Crystal & Space group & System & Method & Remark & Shortest Ga-O distance (among the unstrained crystal's neighbours, at the highest stress) [Å] & Longest Ga-O distance (among the unstrained crystal's neighbours, at the highest stress) [Å] \\
\hline
rhombohedral Ga2O3 & R-3c & corundum-type structure, in shear on (0001) along [-1100], other stresses relaxed & r²SCAN & past the first instability in r2SCAN & 1.85 & 2.49 \\